DFT results

DFT-r2SCAN gives trigonal Ti6N (space group P-31m) a net magnetization of 0.00 μB per atom.

r²SCAN+rVV10 predicts that simple cubic arsenic has a net magnetization of 0.00 μB per atom.

DFT-r2SCAN gives MoSi2-type FeAl2 (space group I4/mmm) a net magnetization of 0.00 μB per atom.

r²SCAN+U predicts that monoclinic Cu2Ta2O7 (space group C2/c) has a net magnetization of 0.00 μB per atom.

DFT-r2SCAN gives tetragonal MnRh4 (space group I4/m) a net magnetization of 0.00 μB per atom.

DFT-r2SCAN gives monoclinic RbCo3O6 (space group C2/m) a net magnetization of 0.00 μB per atom.

DFT-r2SCAN gives Tb2MgGe2 (space group P4/mbm) (remark: 4f moments left out) a net magnetization of 0.00 μB per atom.

DFT-r2SCAN gives monoclinic Cr5Se6S2 (space group C2/m) a net magnetization of 1.08 μB per atom.